Calculated properties

vapor-phase oxidative addition of CH₄ at the metal center of Ru(dmbd)(CO)₂ leading to RuH(dmbd)(CH₃)(CO)₂, dmbd: 2,3-dimethylbutadiene
functional: PBE0-D3(BJ)//ωB97X-D3(BJ)
remark: the same calculation in ωB97M-V missed its lab check on activation energies
enthalpy of the singlet transition state for step 1 of 2 relative to the separated reactants at 298 K: 38.9 kJ/mol

I-substituted ZrSi₂(021) (Si-terminated, one Si → I, site depth 5.3 Å), axes c < a < b
functional: RPBE on rescaled rev-vdW-DF2 geometries
remark: the same calculation in rev-vdW-DF2 missed its lab check on pure metals
I_Si defect formation energy with chemical potentials fixed by gas-phase HI minus ½ H₂ for I and the elemental solid for Si: 2.61 eV